Calculated properties

* orthorhombic La₃TaO₇ (Cmmm), p-type transport: r2SCAN + spin-orbit coupling Seebeck coefficient at 900 K and a carrier concentration of 1e+18 cm⁻³ 837 uV/K, Seebeck coefficient at 900 K and a carrier concentration of 1e+19 cm⁻³ 639 uV/K, Seebeck coefficient at 900 K and a carrier concentration of 1e+20 cm⁻³ 441 uV/K, Seebeck coefficient at 900 K and a carrier concentration of 1e+21 cm⁻³ 245 uV/K